Simulation summary

Compound, Symmetry, Functional, Volume [Å³/atom]
TiGaSc2O5, P-1, r²SCAN+U, 12.2